First-principles data

According to transition-state theory on optB88-vdW//r2SCAN+rVV10 (no better than guessing on published processes), the initial uptake of methoxo(methyl)bis(methylcyclopentadienyl)hafnium after the inhibitor 3-hexyne (100 Pa; a full layer wherever it stays) on bare Cu(111) versus amorphous HfO2 with 6.7 OH per nm² (precursor at 10 Pa) (remark: r2SCAN+rVV10 missed its lab check on sticking probabilities; first steps on ideal surfaces, not a film's selectivity; one patch of a glass that a learned potential made; the limits are for a further step that takes 1 s or no time; this approach missed its lab check on selectivity; uptake on Cu(111) is rough; uptake on HfO2 may be too low) has a lower bound on log10 of the ratio of uptake rates, Cu(111) to HfO2, at 150 °C of -10.3, a lower bound on log10 of the ratio of uptake rates, Cu(111) to HfO2, at 250 °C of -9.7, a lower bound on log10 of the ratio of uptake rates, Cu(111) to HfO2, at 350 °C of -6.5, a log10(uptake rate on Cu(111) / uptake rate on HfO2) at 150 °C, upper limit of -1.0, a log10(uptake rate on Cu(111) / uptake rate on HfO2) at 250 °C, upper limit of -0.9 and a log10(uptake rate on Cu(111) / uptake rate on HfO2) at 350 °C, upper limit of -0.9.